When a sheet of MoSe2 is calculated with WC, the VBM depth below vacuum is 5.33 eV.
When a free-standing 2D crystal of GeS is calculated with rVV10 (remark: doubtful: it relaxed to a cell whose proportions differ from the given one's by over 8%), the VBM depth below vacuum is 5.19 eV.